Calculated properties

* IrAgSi2 in Pmn21, Co-for-Ir substitution, 12.5% Co-doped: DFT (PBEsol) a 3.530 Å, unit cell dimension b 5.586 Å, cell length c 6.063 Å, average bond length at the dopant site (10 nearest neighbors) 2.606 Å, change in average atomic volume -1.095 %